1. BaSr2TiSn2O9 (space group P3m1, No. 156): SevenNet-l3i5 (machine-learned potential) (remark: doubtful: the cell and its end members may not have kept one structure) Ba3TiSn2O9–Sr3TiSn2O9 mixing energy (P-3m1 endmembers as reference) 1.656 meV atom⁻¹